Within r2SCAN+U, Sc3MoO6 (R-3) is found to have a zz component of the Sc electric-field-gradient tensor in its principal axis system of -3.06 ×10²¹ V/m², a Sc quadrupolar asymmetry parameter η_Q of 0.96, a magnitude of C_Q(Sc) of 16.3 MHz and a highest nuclear quadrupole resonance frequency of scandium of 3.14 MHz.